Simulation summary

Cd2STe [No. 156]
functional: GGA-PBEsol
unit-cell edge length a: 4.337 Å
c: 7.125 Å
theoretical density: 5.500 g/cc
nearest-neighbor distance averaged over all atoms: 2.592 Å
shortest Cd–neighbor distance in the first coordination shell: 2.513 Å
maximum first-shell bond length around cadmium: 2.804 Å

Ga3AlAsSb3 [P3m1]
functional: GGA-PBE
unit-cell edge length a: 4.307 Å
c: 14.20 Å
theoretical density: 4.923 g/cc
nearest-neighbor distance averaged over all atoms: 2.615 Å
shortest Sb–neighbor distance in the first coordination shell: 2.660 Å
maximum first-shell bond length around antimony: 2.705 Å